Computed values

Within the study of doping limits (r²SCAN+rVV10, against HSE06's band edges), BeP2 (C2/c) is found to have a n-type doping limit below the conduction-band bottom of -0.91 eV and a p-type doping limit above the valence-band top of -0.66 eV.

Within DFT-r2SCAN, tetragonal ordered MgTe0.2S0.8 (I4/mmm) is found to have a calculated band gap of 2.21 eV.